{"formula": "the gas-phase dissociative electron attachment e⁻ + NI → N + I⁻", "xc": "CCSD(T)//ωB97X-D3(BJ)", "remark": "not checked against measurements", "thermodynamic threshold (T = 0 K) [eV]": -1.41}
{"formula": "Si₂₇C₁₈O₄₅H₅₄ model of porous organosilicate glass (SiCOH) with two methyls for every three silicon atoms", "case": "one N2 molecule, at the limiting aperture of a single model cell, centered 2.98 Å from the closest atom of the undeformed glass, with a nearest contact of 2.96 Å from diffusant N to network H", "xc": "PBE0-D3(BJ) on r2SCAN+rVV10 geometries", "remark": "not checked against measurements; the glass is a bond-switching model; what the saddle joins is unconfirmed; a lower path may be missing; the top is approximate, as no saddle converged", "ETS − E_gas for permeation (TS: highest point of the easiest path through the glass, gas: free-gas reference state) [eV]": -0.12, "overall diffusion barrier along the optimal minimum-energy path (MEP) through the glass, referenced to the lowest-energy site [eV]": 0.08}